DFT results

We ran r2SCAN meta-GGA on Mg on Zn's site next to a vacancy of Zn in InGaZnO4 (space group P2/m) (with its cations ordered, net spin 1 μB at charge +1 and 0 μB at charge 0) (remark: one charge is never the lowest (negative U); the spin is unsure) and found that its mass-weighted displacement ΔQ between the charge states (+1/0) is 3.44 amu^½ Å and its largest displacement of an atom between the charge states (+1/0) is 0.31 Å. We ran HSE06 hybrid DFT on Sc on B's site in cubic BAs (space group F-43m) (net spin 1 μB at charge +1 and 0 μB at charge 0) (remark: it has rearranged away from the named sites) and found that its mass-weighted displacement ΔQ between the charge states (+1/0) is 5.02 amu^½ Å and its largest displacement of an atom between the charge states (+1/0) is 0.56 Å. When Ca on Ga's site next to P on N's site in wurtzite GaN (space group P63mc) (net spin 0 μB at charge +3 and 1 μB at charge +2, in a metastable form at charge +2) is calculated with DD-r²SCAN (remark: it has rearranged away from the named sites; one charge is never the lowest (negative U); the same atoms are lower as another defect), the mass-weighted displacement ΔQ between the charge states (+3/+2) is 8.90 amu^½ Å and the largest displacement of an atom between the charge states (+3/+2) is 0.79 Å. When Sn_Hf-H_i in baddeleyite-type HfO2 (M_tot = 0 μ_B at q = -1, M_tot = 1 μ_B at q = -2, metastable state at q = -2) is calculated with HSE06 hybrid DFT (remark: one charge is never the lowest (negative U); the pair isn't bound at some charges), the mass-weighted displacement ΔQ between the charge states (-1/-2) is 2.11 amu^½ Å and the largest displacement of an atom between the charge states (-1/-2) is 0.22 Å. When Mg_Si-P_C in 4H-SiC (on the quasi-cubic site of C and the quasi-cubic site of Si, net spin 3 μB at charge +2 and 2 μB at charge +1) is calculated with HISS (remark: the spin is unsure), the mass-weighted displacement ΔQ between the charge states (+2/+1) is 0.97 amu^½ Å and the largest displacement of an atom between the charge states (+2/+1) is 0.08 Å. When interstitial hydrogen close to the interface of o-HfO2(100) with amorphous SiO2 (on the a-SiO2 side, 2.8 Å from interface 2, bonds: 1 O at charge +1, 1 Hf and 1 Si at charge -1) is calculated with HSE06 hybrid DFT (remark: one site in one model; a metastable level; its depth differs with its charge; this method missed its lab check; includes rebonding), the mass-weighted displacement ΔQ between the charge states (0/-1) is 5.3 amu^½ Å. When the point defect C_O in bixbyite In2O3 (spin magnetic moments of 1 and 0 μB in charge states +3 and +2, respectively) is calculated with DD-r²SCAN (remark: it has rearranged away from the named sites; a lower state was found; one charge is never the lowest (negative U)), the mass-weighted displacement ΔQ between the charge states (+3/+2) is 6.92 amu^½ Å and the largest displacement of an atom between the charge states (+3/+2) is 0.57 Å. When P_Si-V_Si in alpha-quartz SiO2 (M_tot = 1 μ_B at q = 0, M_tot = 0 μ_B at q = -1, metastable state at q = -1) is calculated with HISS, the mass-weighted displacement ΔQ between the charge states (0/-1) is 6.85 amu^½ Å and the largest displacement of an atom between the charge states (0/-1) is 0.98 Å. When the point defect Sb_La in hexagonal La2O3 (space group P-3m1, #164) (M_tot = 1 μ_B at q = -1, M_tot = 0 μ_B at q = -2, metastable state at q = -2) is calculated with r2SCAN meta-GGA (remark: one charge is never the lowest (negative U)), the mass-weighted displacement ΔQ between the charge states (-1/-2) is 3.90 amu^½ Å and the largest displacement of an atom between the charge states (-1/-2) is 0.30 Å. We ran HSE06 hybrid DFT on interstitial hydrogen near the interface of amorphous SiO2 on (010) β-Ga2O3 (on the a-SiO2 side, 1.6 Å from interface 2, bonds: 1 O at charge +1, 1 Ga at charge -1) (remark: one site in one model; its depth differs with its charge; this method missed its lab check; includes rebonding) and found that its mass-weighted displacement ΔQ between the charge states (+1/-1) is 8.9 amu^½ Å. When Na on Al's site in wurtzite AlN (space group P63mc) (net spin 2 μB at charge +2 and 3 μB at charge +1) is calculated with HSE06 hybrid DFT (remark: the spin is unsure; may be a broken-symmetry spin state), the mass-weighted displacement ΔQ between the charge states (+2/+1) is 0.94 amu^½ Å and the largest displacement of an atom between the charge states (+2/+1) is 0.11 Å. We ran HSE06 hybrid DFT on O_i near the interfaces of the HfO2/SiO2/Si(110) stack (1.6 Å into the amorphous HfO2 from interface 3, the second interface of SiO2 with HfO2, bonded to 2 Hf + 1 O at charge 0, bonded to 3 Hf at charge -2) (remark: one site in one model; a metastable level; its depth differs with its charge; this method missed its lab check; includes rebonding) and found that its mass-weighted displacement ΔQ between the charge states (0/-1) is 13.4 amu^½ Å. When the point defect Fe_Ti in anatase (TiO2) (spin magnetic moments of 3 and 4 μB in charge states +1 and 0, respectively) is calculated with r2SCAN meta-GGA (remark: the same atoms are lower as another defect), the mass-weighted displacement ΔQ between the charge states (+1/0) is 1.36 amu^½ Å and the largest displacement of an atom between the charge states (+1/0) is 0.10 Å. We ran r2SCAN meta-GGA on Al on Ga's site next to a vacancy of O in beta-Ga2O3 (space group C2/m) (on the Ga site with 6 O neighbours at a mean 2.00 Å and the O site with 3 Ga neighbours at a mean 1.87 Å, net spin 1 μB at charge +1 and 0 μB at charge 0, in a metastable form at charge +1) (remark: one charge is never the lowest (negative U); the pair isn't bound at some charges) and found that its mass-weighted displacement ΔQ between the charge states (+1/0) is 3.25 amu^½ Å and its largest displacement of an atom between the charge states (+1/0) is 0.24 Å. When Y on Zr's site next to interstitial H in HfZrO4 (space group Pc) (net spin 1 μB at charge +1 and 0 μB at charge 0, in a metastable form at charge 0) is calculated with DD-r²SCAN (remark: the same atoms are lower as another defect), the mass-weighted displacement ΔQ between the charge states (+1/0) is 3.22 amu^½ Å and the largest displacement of an atom between the charge states (+1/0) is 0.15 Å. When the point defect Ru_i in c-Si (spin magnetic moments of 1 and 2 μB in charge states +1 and 0, respectively) is calculated with r2SCAN meta-GGA (remark: one charge would lose its carrier to a band), the mass-weighted displacement ΔQ between the charge states (+1/0) is 0.56 amu^½ Å and the largest displacement of an atom between the charge states (+1/0) is 0.03 Å. We ran HISS on the point defect Se_O in monoclinic ZrO2 (space group P21/c, #14) (O site, CN = 3 (Zr), d_avg = 2.09 Å, M = 0 μB (q = +4), 1 μB (q = +3), metastable at q = +4) (remark: it has rearranged away from the named sites; one charge is never the lowest (negative U)) and found that its mass-weighted displacement ΔQ between the charge states (+4/+3) is 4.65 amu^½ Å and its largest displacement of an atom between the charge states (+4/+3) is 0.47 Å. We ran HSE06 hybrid DFT on the point defect Cr_Ge in rutile GeO2 (spin magnetic moments of 2 and 3 μB in charge states 0 and -1, respectively) and found that its mass-weighted displacement ΔQ between the charge states (0/-1) is 0.88 amu^½ Å and its largest displacement of an atom between the charge states (0/-1) is 0.07 Å. We ran HSE06 hybrid DFT on an oxygen vacancy close to the interface between SiO2 and the polar faces of 4H-SiC (model 3) (5.3 Å into a-SiO2 from interface 1, SiO2/4H-SiC(0001) (Si face), 2 Si neighbors) (remark: one site in one model; a metastable level; not converged with the cell's size; this method missed its lab check; includes rebonding) and found that its mass-weighted displacement ΔQ between the charge states (+2/+1) is 10.6 amu^½ Å. When In substituting for Si near the a-SiO2/a-InGaZnO4 interface (layer: amorphous SiO2, distance from interface 1: 2.1 Å, bonded atoms: 4 O) is calculated with HSE06 hybrid DFT (remark: one site in one model; includes a wider rearrangement of the stack; involves a charge at which the stack's own anions bond to each other; not converged with the cell's size; its depth differs with its charge; this method missed its lab check; includes rebonding), the mass-weighted displacement ΔQ between the charge states (+1/-1) is 31.4 amu^½ Å. When oxygen vacancy near the Al2O3/In0.5Ga0.5As(110) interface (4.2 Å into the amorphous Al2O3 from interface 2, the lower (110) face of In0.5Ga0.5As against Al2O3, at a site bonded to 3 Al) is calculated with HSE06 hybrid DFT (remark: one site in one model; one charge is only metastable; includes a wider rearrangement of the stack; a lower structure may be missing; this method missed its lab check; includes rebonding), the mass-weighted displacement ΔQ between the charge states (+2/0) is 19.5 amu^½ Å. When H interstitial near the Si(001) interface with HfO2 (0.6 Å into a-HfO2 from interface 2, where HfO2 meets the lower (001) face of Si, +1 charge: 1 O neighbour(s), -1 charge: 1 Si neighbour(s)) is calculated with HSE06 hybrid DFT (remark: one site in one model; this method missed its lab check; includes rebonding), the mass-weighted displacement ΔQ between the charge states (+1/-1) is 8.7 amu^½ Å. When the point defect V_O in zircon (ZrSiO4) (spin magnetic moments of 0 and 1 μB in charge states 0 and -1, respectively) is calculated with HSE06 hybrid DFT, the mass-weighted displacement ΔQ between the charge states (0/-1) is 1.70 amu^½ Å and the largest displacement of an atom between the charge states (0/-1) is 0.13 Å. We ran HSE06 hybrid DFT on interstitial C near the interface of amorphous Al2O3 on amorphous InGaZn4O7 (3.5 Å into the amorphous InGaZn4O7 from interface 2, bonded to 3 O at charge +4, bonded to 1 In + 2 O at charge +2) (remark: one site in one model; the glass itself may hold the carrier; includes a wider rearrangement of the stack; not converged with the cell's size; this method missed its lab check; includes rebonding) and found that its mass-weighted displacement ΔQ between the charge states (+4/+2) is 15.6 amu^½ Å.